trigonal Ti$_3$Mo$_3$C$_2$N$_4$ (P3m1)
functional: DFT-r2SCAN
electronic density of states near the Fermi level (within about 0.4 eV): 0.401 states/eV per atom

Si3GeSn2 (P3m1), P substituting for Sn (next to 4 Si), 25% P
functional: DFT-PBE
a-axis length: 4.136 Å
c lattice constant: 9.848 Å
mean distance between the dopant and its 4 nearest neighbours: 2.390 Å
per-atom volume change ΔV/V$_0$: -6.048 %

tetragonal CaPd$_2$P$_2$ (I4/mmm), (100) surface plane, film thickness 6.2 Å
functional: DFT-PBEsol
remark: doubtful
electronic density of states near the Fermi level (within about 0.2 eV): 0.397 states/eV per atom

rhombohedral Ti$_2$NP (R$\bar{3}$m)
functional: DFT-PBE
atomic volume: 12.4 A^3/atom